Q: What does PBEsol on r²SCAN+rVV10 geometries give for a free-standing wurtzite (P6_3mc) AlN(10-10) slab with 6 cation layers (2×1 slab model with a 31 Å² cross section, 2 NH3 added to each of its two faces) (remark: not checked against measurements; sensitive to the arrangement of H)?
A: The magnitude of the vacuum-level step across the film is 0.00 eV.

Q: What does LAK on r²SCAN geometries give for an In atom (with a share of the trapped electrons; neighbours O at 2.14, 2.21 and 2.26 Å; nearest metal Ga at 3.13 Å; 1.3 Å from the defect) at an O vacancy (charge 0; the missing O was bonded to 2 In and 1 Zn; nearest metals In at 1.3 Å, In at 2.2 Å, Zn at 2.8 Å, Ga at 3.2 Å and In at 3.5 Å) in amorphous In-Ga-Zn oxide (In:Ga:Zn = 3:1:1) (remark: such values missed their lab check, which had only other elements; a learned potential made the glass; includes a lasting rearrangement of the glass; the sign means little, as η is near 1)?
A: The quadrupole coupling constant C_Q of ¹¹⁵In is -309 MHz and the EFG asymmetry parameter η is 0.84.

Q: What does DFT-PBEsol give for Ag interstitial migration in monoclinic hafnium dioxide (path: the lowest for long-range travel, charge +1) (remark: not checked against measurements)?
A: The activation energy for migration is 2.50 eV.

Task: estimate the a mean-field microkinetic model on rev-vdW-DF2 (worse than guessing on published processes) result for thermal ALD of IrSi on Si-terminated IrSi(011) (axes b < a < c) from IrCl(CO)3, then SiH4 (doses: 10 Pa for 2 s then 100 Pa for 10 s, with 5 s purges) (remark: this model missed its lab check; growth from the precursor alone may be false; the model has no sink for the precursor's carbon, so any that stays limits growth; some by-products' volatility is assumed; unlimited, CVD-like growth from an endless supply of gas, off the film's composition; the amount may depend on the film's assumed reach).
Answer: net Ir GPC at 400 °C 78 atoms/nm² and net Si GPC at 400 °C 130 atoms/nm²

Q: What does DFT-r2SCAN give for an O atom (bonded to 1 In, 1 Ga and 1 Zn at 1.84 to 2.08 Å) in InGaZnO4 (amorphous, quench rate = 270 K/ps) (defect-free quenched configuration #6) (remark: such values missed their lab check; a learned potential made the glass)?
A: The ¹⁷O quadrupolar coupling constant C_Q is 4.36 MHz and the EFG asymmetry parameter η is 0.33.

Q: What does rev-vdW-DF2 give for ruthenium (10-15) substrate carrying an adsorbed layer of atomic carbon (periodic surface cell of 1.35 square nanometres)?
A: The E_f per adsorbate at 0.7 nm⁻² (average, referenced to CH4(g) and H2(g)) is 1.03 eV and the E_f per adsorbate at 3.0 nm⁻² (average, referenced to CH4(g) and H2(g)) is 1.14 eV.

Task: estimate the rev-vdW-DF2 result for CH2N(CH2)CHCH adsorbed on Ni-terminated δ-Ni2Si(100) (axes b < a < c).
Answer: net adsorbate charge (Bader partitioning of the electron density) -1.27 e, ΔΦ (after minus before adsorption) at one adsorbate per 1.05 nm² -0.58 eV and highest-frequency harmonic mode of the adsorbate 3048 1/cm

Q: What does DFT-r2SCAN give for 3C-SiC (F-43m) with Bi on 3.12% of the C sites (1.5×10²¹ cm⁻³) (periodic array of neutral dopants, at the undoped r2SCAN lattice, no spin-orbit coupling) (remark: the same calculation in HSE06 missed its lab check)?
A: The optical effective mass m*_opt from rigidly filling the undoped host's conduction band with as many electrons is 0.372 m0 and the bare plasma energy for the same number of electrons in the rigid bands of the undoped host is 2.37 eV.

Task: estimate the DFT-HSE06 result for missing oxygen atom in amorphous In-Ga-Zn oxide with In, Ga and Zn in the atomic ratio 1:3:6 (remark: a learned potential made the glass; not checked against measurements).
Answer: sample-to-sample σ of the long-range Em referenced to the deepest site, q = +2 0.32 eV

Q: What does transition-state theory on PBEsol with r²SCAN+rVV10's prefactor give for a single molybdenum adatom at the B-type step edge, with its triangular microfacet, on gold (111) (remark: the same calculation in r2SCAN+rVV10 missed its lab check on barriers; the adatom is metastable, as it's lower once it enters or rearranges the surface)?
A: The hopping rate per path for step descent at 25 °C is 2400 s⁻¹, the hopping rate per path for step descent at 100 °C is 150000 s⁻¹, the hopping rate per path for step descent at 250 °C is 1.6e+07 s⁻¹ and the hopping rate per path for step descent at 400 °C is 2.1e+08 s⁻¹.

Q: What does PBE0-D3(BJ)//ωB97X-D3(BJ) give for the reaction IrO(OH)2(g) + e⁻ → Ir(OH)2(g) + O⁻(g) (remark: not checked against measurements; includes a large, rough spin-orbit shift; a ground state's spin is unsure)?
A: The thermodynamic threshold energy at 0 K is 3.44 eV.

Task: estimate the optB88-vdW//PBE0-D3(BJ) result for the gas-phase reaction Al(C2H5)I2 → Al(C2H5)I + I (remark: not checked against measurements).
Answer: enthalpy of reaction at 298 K 319.8 kJ mol⁻¹

Task: estimate the scalar-relativistic PBE0 result for a single gas-phase pair of neutral Zn and Ag atoms (lowest electronic state found, classical scattering, repulsive part of the potential, vs. center-of-mass energy) (remark: not checked against measurements).
Answer: momentum-transfer cross section at 100 eV 4.37 Å², momentum-transfer cross section at 300 eV 2.76 Å², momentum-transfer cross section at 1000 eV 1.48 Å² and momentum-transfer cross section at 3000 eV 0.800 Å²

Task: estimate the DFT-r2SCAN result for CdPtCa [Pnma, orthorhombic] (r2SCAN-relaxed structure, b < a < c).
Answer: average Fermi velocity 7.22 ×10⁵ m/s

Task: estimate the DFT-r2SCAN result for Ti:HfO2 in the non-polar Pbcn phase, 37.5% Ti on cation sites (zero stress, one Hf20Ti12O64 special quasirandom structure (SQS)) (remark: not checked against measurements).
Answer: shortest lattice parameter of the pseudocubic cell 4.782 Å, bpc (apc ≤ bpc ≤ cpc) 5.092 Å and longest pseudocubic lattice constant 5.661 Å

Q: What does DFT-r2SCAN give for Si segregant at the N-terminated Cu(111)/TiN(111) coincidence interface (0.66 nm² of interface per solute atom, surface cell ratio 4:3, relative rotation 30°, residual TiN strain -2.4% / -2.4%) (remark: not checked against measurements; an idealized interface, with no sites tried inside the TiN)?
A: The surface segregation energy, substitutional solute in bulk Cu to the TiN fracture surface, negative if bound is -1.60 eV.

Q: What does r²SCAN+rVV10 give for a 2-atom Ru cluster on a free monolayer of MoS2, with one top S in 16 missing (lowest flat-lying form)?
A: The minimum Ru–Ru distance within the cluster is 2.23 Å, the shortest distance to a surface S atom is 2.31 Å, the cluster net charge from Bader analysis is 0.34 e, the Hirshfeld net spin population N↑ − N↓ of the cluster is 1.8 μB and the cluster adhesion energy referenced to the unrelaxed gas-phase cluster in its supported shape (positive means bound) is 5.76 eV.

Task: estimate the DFT-HSE06 result for Hf substituting for Mg in B1 magnesia (most stable configuration of each charge state) (remark: not checked against measurements).
Answer: hydrostatic strain-induced shift in formation energy for charge state q = +2 at ΔV/V = -1.5%, with EF at the valence band maximum 155 meV, hydrostatic strain-induced shift in formation energy for charge state q = +2 at ΔV/V = +1.5%, with EF at the valence band maximum -148 meV, strain-induced change in formation energy of the defect in charge state +2 with the Fermi level at the valence band maximum, most favourable orientation, (001) biaxial strain of -2% 397 meV, strain-induced change in formation energy of the defect in charge state +2 with the Fermi level at the valence band maximum, most favourable orientation, (001) biaxial strain of +2% -204 meV, formation enthalpy change of the defect in charge state +2 with uniaxial loading along [110] to -1% strain, preferred orientation, Fermi energy at the valence-band edge 132 meV and formation enthalpy change of the defect in charge state +2 with uniaxial loading along [110] to +1% strain, preferred orientation, Fermi energy at the valence-band edge 26 meV

Task: estimate the DFT-r2SCAN result for C at the coincidence interface of Ir(111) with N-terminated WC-type TaN(0001) (most stable interstitial site, one solute atom per 1.02 nm², matched at 16:13 surface cells, rotated by 13.9°, TaN strained by 2.7% and 2.7%) (remark: not checked against measurements; an idealized interface, with no sites tried inside the TaN).
Answer: segregation energy from interstitial solution in bulk iridium (negative when the solute is bound) -1.46 eV

Task: estimate the detailed balance with unit sticking on rev-vdW-DF2 result for CH3CH2CH3* on Rh(111) (remark: this method missed its lab check on binding energies).
Answer: log₁₀ of the desorption rate coefficient in s⁻¹ at 200 °C 10.9, log₁₀ of the desorption rate coefficient in s⁻¹ at 300 °C 11.6 and log₁₀ of the desorption rate coefficient in s⁻¹ at 400 °C 12.1

Task: estimate the PBEsol with a finer k-mesh on r²SCAN+rVV10 geometries result for a ferroelectric Pca2_1 ZrO2(111) film sandwiched between Ru(0001) electrodes under short-circuit conditions (6-cation-layer monodomain film, sharp interfaces, hcp Ru electrodes strained to the film lattice, P referenced to cubic fluorite) (remark: the same calculation in HSE06 missed its lab check).
Answer: electron barrier height for polarization directed away from the interface 1.38 eV, electron SBH at the interface on the head side of the polarization vector 1.57 eV, hole injection barrier at the electrode from which the polarization points away 2.43 eV and hole injection barrier at the electrode to which the polarization points 2.24 eV

Task: estimate the DFT-r2SCAN result for interstitial oxygen near the interface between amorphous HfO2 and the underlying amorphous In3GaZn2O8 (1.0 Å into the amorphous HfO2 from interface 1, bonded to 1 In + 2 O at charge +2, bonded to 1 Hf + 1 In + 1 Zn at charge -2, Fermi level at the VBM of amorphous In3GaZn2O8, against O2 molecules) (remark: one site in one model; not checked against measurements).
Answer: defect formation energy in charge state +1 0.35 eV, defect formation energy in charge state 0 0.55 eV, defect formation energy in charge state -1 1.36 eV and defect formation energy in charge state -2 1.81 eV

Task: estimate the RPBE + dilute-defect thermodynamics result for a Si interstitial in tantalum disilicide (TaSi2) [P6222, hexagonal] (non-split, open-site interstitial, lowest E_f of those found) (remark: not checked against measurements).
Answer: apparent activation energy of defect formation at 300 °C in the perfectly stoichiometric compound 4.02 eV, apparent defect formation energy at 300 °C, 0.2 at.% excess Si 3.14 eV and apparent defect formation energy at 300 °C, 0.2 at.% excess Ta 5.05 eV

Task: estimate the DFT-r2SCAN result for an O atom (bonded to 4 Zn; 2.42 Å from the defect) at interstitial H (charge -1; as H on metal; nearest metals In at 1.8 Å, Zn at 1.9 Å, In at 2.5 Å, In at 2.8 Å and Zn at 2.8 Å) in amorphous oxide of In and Zn in the atomic ratio 1:1 (remark: such values missed their lab check; a learned potential made the glass; usually not the lowest form at this charge).
Answer: ¹⁷O quadrupolar coupling constant C_Q 2.63 MHz and EFG asymmetry parameter η 0.52

Task: estimate the r²SCAN with HSE06 band edges result for Cr at an interstitial site in ferroelectric LN [R3c, rhombohedral] (remark: a lower state may be missing; less sure for a partly filled d or f shell; an unsure finite-size correction; a charge may not be stable; the host's gap is unsure; the guest may have taken a host atom's site).
Answer: (6+/5+) transition level above the valence band 1.29 eV, (6+/5+) transition level below the conduction band 3.74 eV, (5+/4+) transition level above the valence band 1.43 eV and (5+/4+) transition level below the conduction band 3.60 eV

Q: What does PBEsol ΔSCF on r²SCAN+rVV10 geometries give for a surface Si atom (bonded to 4 Ni and Si, and to B of the adsorbate; 0.1 Å above the adsorbate-free surface's top heavy atom) beside reacted B2H6 (split into B2H5 (on Ni and Si) and H (on Si)) on bare (010) surface of NiSi (space group Pnma, b < a and b < c) (at a coverage of 0.89/nm²) (remark: its lab check passed, but had no case like this; the thin slab distorts; the surface is metastable, as it has a lower form; other products may be lower)?
A: The Si 2p3/2 core-level binding energy relative to EF (calibrated against one experimental peak) is 99.34 eV and the Si 2p3/2 binding energy shift relative to the substrate peak is -0.43 eV.

Task: estimate the ωB97M-V//ωB97X-D3(BJ) result for gaseous BCl(NH2)2 (name: diaminochloroborane).
Answer: vertical IE 9.81 eV

Task: estimate the HISS result for a near-interfacial H_i defect in the SiO2-on-4H-SiC(1-100) structure (within amorphous SiO2, 5.6 Å off interface 2, attached to 1 O in charge state q = +1, to 1 Si in charge state q = -1) (remark: one site in one model; the H stays a proton, with its electrons on the stack's own atoms; the same calculation in HSE06 missed its lab check).
Answer: U_eff = E(q+1) + E(q−1) − 2E(q) at q = 0 -1.25 eV

Q: What does ωB97X-D3(BJ) give for gaseous HfF(NH3)⁻ (triplet, anion of: amminefluorohafnium) (remark: a ground state's spin is unsure; more diffuse functions might bind the anion more)?
A: The ZPE is 0.999 eV and the highest harmonic frequency is 3329 1/cm.

Q: What does RPBE//r²SCAN+rVV10 give for the reaction TiCl4 → TiCl2* + Cl* + Cl* (in which further bonds part too) on bare tungsten(110) (1.13 nm² periodic slab model) (remark: not checked against measurements; other bonds change too)?
A: The reaction energy from the separated reactants to the adsorbed products, with the surface annealed is -1.91 eV.

Task: estimate the PBE0-D3(BJ)//ωB97X-D3(BJ) result for the gas-phase dissociation Mo(PhEt)(CO)3 → Mo(CO)3 + PhEt (PhEt: ethylbenzene) (remark: not checked against measurements).
Answer: bond cleavage energy at 0 K 2.69 eV

Q: What does scalar-relativistic LDA give for a single gas-phase pair of neutral Mo and Tc atoms (lowest electronic state found, relative to the separated-atom limit) (remark: not checked against measurements)?
A: The interaction energy at a separation of 0.3 Å is 10692.8 eV, the interaction energy at a separation of 0.35 Å is 7289.1 eV, the interaction energy at a separation of 0.4 Å is 5142.6 eV, the interaction energy at a separation of 0.45 Å is 3605.1 eV, the interaction energy at a separation of 0.5 Å is 2601.9 eV and the interaction energy at a separation of 0.6 Å is 1466.9 eV.